First-principles data

[ωB97M-V/SMD//B3LYP-D4 with 12 explicit outer waters] [Ga(C3H4N2)(OH)(H2O)4]2+ in water, octahedral, singlet, ligand bound by 1 ring N, protonated at ring N; ligand, in any protonation state: imidazole: intrinsic atomic orbital charge summed over the explicit outer waters = 0.58 e
[HSE06 on r²SCAN+rVV10 geometries] Gd-doped polar orthorhombic ZrO2 (Pca2₁) with Gd on 6.25% of cation sites and charge-compensating vacancies on 1.56% of O sites, (001) film at -3% biaxial strain, one quasi-random Zr30Gd2O63 cell, uniform polarization reversal with the polar and spacer layers swapping roles (remark: 4f levels left out): theoretical VBM–CBM gap (at the transition state) = 5.4 eV